PET-MAD corrected by r²SCAN+U, by classical dynamics predicts that yttrium orthocobaltite (Pnma) (remark: an upper limit) has a log10 of O's tracer diffusion coefficient (or its upper limit) at 1200 K with 2% of its sites empty, in dynamics under a potential corrected by DFT of -8.23 cm²/s and a log ionic conductivity of O (or its upper limit) at 1200 K with 2% of its sites empty of -2.70 log₁₀ of S/cm.
PET-OMat corrected by r²SCAN, by classical dynamics gives Sm2O2(SO4) (C2/c) (element: O, temperature: 1200, vacancies: 2) (remark: an upper limit) a log10 of O's tracer diffusion coefficient (or its upper limit) at 1200 K with 2% of its sites empty, in dynamics under a potential corrected by DFT of -8.31 cm²/s and a log ionic conductivity of O (or its upper limit) at 1200 K with 2% of its sites empty of -2.82 log₁₀ of S/cm.
PET-OMat corrected by r²SCAN, by classical dynamics gives Sm$_{2}$Bi$_{4}$O$_{9}$ (P2$_{1}$2$_{1}$2) (element: O, temperature: 1200, vacancies: 2) a log10 of O's tracer diffusion coefficient (or its upper limit) at 1200 K with 2% of its sites empty, in dynamics under a potential corrected by DFT of -5.27 cm²/s, a log ionic conductivity of O (or its upper limit) at 1200 K with 2% of its sites empty of 0.20 log₁₀ of S/cm and an activation energy of O's diffusion with 2% of its sites empty, in dynamics under a potential corrected by DFT of 0.49 eV.